Calculated properties

m-HfO2 (P21/c), lattice-matched to the polar phase's (111) plane under -3% biaxial strain, in its own preferred orientation by energy | DFT (LDA) (remark: not checked against measurements; the monoclinic phase is strongly distorted) | energy difference from the polar Pca2_1 film, E − E_film(Pca2_1): -6.4 meV per formula unit
HfO2 in the tetragonal P42/nmc structure with Ca replacing 3.12% of the cations, charge-balanced by vacancies on 1.56% of the O sites, lattice-matched to the polar phase's (111) plane under +3% biaxial strain, own minimum-energy orientation, cation disorder from a single Hf31CaO63 SQS | r2SCAN+rVV10 (remark: this method missed its lab check; the tetragonal cell is distorted, and is tetragonal only on average) | energy difference from the polar Pca2_1 film, E − E_film(Pca2_1): 14.4 meV per formula unit